We ran r2SCAN+rVV10 shifted to the HSE06 gap on Na₄ThS₄ (C2/m) and found that its RI (long-wavelength limit) is 2.01, its high-frequency dielectric constant is 4.05, its n(589 nm) is 2.10, its long-wavelength birefringence is 0.089, its optical birefringence at 589 nm is 0.106 and its Abbe number is 14. We ran r2SCAN shifted to the HSE06 gap on PbAl₂Si₂O₈ (C2/c) and found that its RI (long-wavelength limit) is 1.68, its high-frequency dielectric constant is 2.82, its n(589 nm) is 1.70, its long-wavelength birefringence is 0.018, its optical birefringence at 589 nm is 0.018 and its Abbe number is 45. We ran r2SCAN+rVV10 shifted to the HSE06 gap on Y₃SeBr₄Cl₃ (P3m1) and found that its RI (long-wavelength limit) is 1.90, its high-frequency dielectric constant is 3.62, its n(589 nm) is 1.96, its long-wavelength birefringence is 0.065, its optical birefringence at 589 nm is 0.075 and its Abbe number is 23. When C₁₀H₁₇Cl₅ORuS₂ (P-1) is calculated with r2SCAN+rVV10 shifted to the HSE06 gap, the RI (long-wavelength limit) is 1.79, the high-frequency dielectric constant is 3.21, the n(589 nm) is 1.82, the long-wavelength birefringence is 0.069, the optical birefringence at 589 nm is 0.072 and the Abbe number is 34. When Na₃NO₄ (Pbca) is calculated with r2SCAN shifted to the HSE06 gap, the RI (long-wavelength limit) is 1.53, the high-frequency dielectric constant is 2.34, the n(589 nm) is 1.54, the long-wavelength birefringence is 0.003, the optical birefringence at 589 nm is 0.003 and the Abbe number is 63. We ran r2SCAN+U shifted to the HSE06 gap on SrAcCrO₄ (I4mm) and found that its RI (long-wavelength limit) is 2.05, its high-frequency dielectric constant is 4.21, its n(589 nm) is 2.10, its long-wavelength birefringence is 0.027, its optical birefringence at 589 nm is 0.029 and its Abbe number is 34. We ran r2SCAN+rVV10 shifted to the HSE06 gap on Tl₂PdBr₃Cl (Amm2) and found that its RI (long-wavelength limit) is 2.11, its high-frequency dielectric constant is 4.46, its n(589 nm) is 2.22, its long-wavelength birefringence is 0.187, its optical birefringence at 589 nm is 0.241 and its photon energy hν at the 1 per micron onset of direct absorption is 3.18 eV. When NaSrAs (P-62m) is calculated with r2SCAN+rVV10 shifted to the HSE06 gap, the RI (long-wavelength limit) is 2.74, the high-frequency dielectric constant is 7.50, the n(589 nm) is 3.32, the long-wavelength birefringence is 0.021, the optical birefringence at 589 nm is 0.007 and the photon energy hν at the 1 per micron onset of direct absorption is 1.76 eV. We ran r2SCAN+rVV10 shifted to the HSE06 gap on SnNS (P2₁/c) and found that its RI (long-wavelength limit) is 2.89, its high-frequency dielectric constant is 8.33, its n(589 nm) is 3.73, its long-wavelength birefringence is 0.857, its optical birefringence at 589 nm is 1.907 and its photon energy hν at the 1 per micron onset of direct absorption is 1.99 eV. When CrI₂Br (C2/m) is calculated with r2SCAN+U+rVV10 shifted to the HSE06 gap, the RI (long-wavelength limit) is 2.39, the high-frequency dielectric constant is 5.73, the n(589 nm) is 2.83, the long-wavelength birefringence is 0.225, the optical birefringence at 589 nm is 0.444 and the photon energy hν at the 1 per micron onset of direct absorption is 2.20 eV. We ran r2SCAN shifted to the HSE06 gap on Li₂SrAsH (Cmcm) and found that its RI (long-wavelength limit) is 2.56, its high-frequency dielectric constant is 6.54, its n(589 nm) is 2.90, its long-wavelength birefringence is 0.136, its optical birefringence at 589 nm is 0.210 and its photon energy hν at the 1 per micron onset of direct absorption is 2.26 eV. We ran r2SCAN shifted to the HSE06 gap on SrMgZn₂O₄ (I-42m) and found that its RI (long-wavelength limit) is 1.90, its high-frequency dielectric constant is 3.62, its n(589 nm) is 1.96, its long-wavelength birefringence is 0.077, its optical birefringence at 589 nm is 0.081 and its Abbe number is 22. We ran r2SCAN shifted to the HSE06 gap on K₅H₃F₂ (C2/m) and found that its RI (long-wavelength limit) is 1.51, its high-frequency dielectric constant is 2.28, its n(589 nm) is 1.54, its long-wavelength birefringence is 0.003, its optical birefringence at 589 nm is 0.004 and its Abbe number is 27. We ran r2SCAN+U shifted to the HSE06 gap on Li₄CoIrO₆ (C2) and found that its RI (long-wavelength limit) is 2.40, its high-frequency dielectric constant is 5.77, its n(589 nm) is 2.55, its long-wavelength birefringence is 0.321, its optical birefringence at 589 nm is 0.763 and its photon energy hν at the 1 per micron onset of direct absorption is 1.57 eV. We ran r2SCAN shifted to the HSE06 gap+SOC on Na₂BiAtO₆ (P2₁/c) and found that its RI (long-wavelength limit) is 2.73, its high-frequency dielectric constant is 7.47, its n(589 nm) is 3.01, its long-wavelength birefringence is 0.028, its optical birefringence at 589 nm is 0.448 and its photon energy hν at the 1 per micron onset of direct absorption is 1.57 eV. We ran r2SCAN shifted to the HSE06 gap on LiZnPdF₆ (P4₂nm) and found that its RI (long-wavelength limit) is 1.71, its high-frequency dielectric constant is 2.91, its n(589 nm) is 1.76, its long-wavelength birefringence is 0.019, its optical birefringence at 589 nm is 0.009 and its photon energy hν at the 1 per micron onset of direct absorption is 2.41 eV. When GdBe₂B₄O₈(BO₃) (Pna2₁) is calculated with r2SCAN shifted to the HSE06 gap, the RI (long-wavelength limit) is 1.61, the high-frequency dielectric constant is 2.59, the n(589 nm) is 1.62, the long-wavelength birefringence is 0.015, the optical birefringence at 589 nm is 0.016 and the Abbe number is 93. When Cs5TaO4F2 (Amm2) is calculated with r2SCAN+rVV10 shifted to the HSE06 gap, the RI (long-wavelength limit) is 1.66, the high-frequency dielectric constant is 2.75, the n(589 nm) is 1.68, the long-wavelength birefringence is 0.007, the optical birefringence at 589 nm is 0.008 and the Abbe number is 51. We ran r2SCAN shifted to the HSE06 gap+SOC on BiZnO₂F (P4mm) and found that its RI (long-wavelength limit) is 2.03, its high-frequency dielectric constant is 4.10, its n(589 nm) is 2.09, its long-wavelength birefringence is 0.163, its optical birefringence at 589 nm is 0.183 and its photon energy hν at the 1 per micron onset of direct absorption is 3.59 eV. When SrPr2Sc2O7 (I4/mmm) is calculated with r2SCAN shifted to the HSE06 gap, the RI (long-wavelength limit) is 2.02, the high-frequency dielectric constant is 4.08, the n(589 nm) is 2.06, the long-wavelength birefringence is 0.039, the optical birefringence at 589 nm is 0.040 and the Abbe number is 38. We ran r2SCAN+rVV10 shifted to the HSE06 gap on TmSc₂In₃Se₆ (C2/m) and found that its RI (long-wavelength limit) is 3.12, its high-frequency dielectric constant is 9.70, its n(589 nm) is 3.80, its long-wavelength birefringence is 0.262, its optical birefringence at 589 nm is 0.570 and its photon energy hν at the 1 per micron onset of direct absorption is 1.77 eV. When Cs3YBi2S6 (C2/m) is calculated with r2SCAN+rVV10 shifted to the HSE06 gap, the RI (long-wavelength limit) is 2.53, the high-frequency dielectric constant is 6.41, the n(589 nm) is 2.74, the long-wavelength birefringence is 0.173, the optical birefringence at 589 nm is 0.245 and the photon energy hν at the 1 per micron onset of direct absorption is 3.21 eV. When Ba₂Mg₇H₁₈ (P-1) is calculated with r2SCAN shifted to the HSE06 gap, the RI (long-wavelength limit) is 1.92, the high-frequency dielectric constant is 3.68, the n(589 nm) is 1.98, the long-wavelength birefringence is 0.013, the optical birefringence at 589 nm is 0.014 and the Abbe number is 22. We ran r2SCAN shifted to the HSE06 gap on Ta₉O₂₁(AsO₄) (I-4) and found that its RI (long-wavelength limit) is 2.05, its high-frequency dielectric constant is 4.20, its n(589 nm) is 2.10, its long-wavelength birefringence is 0.049, its optical birefringence at 589 nm is 0.053 and its Abbe number is 28.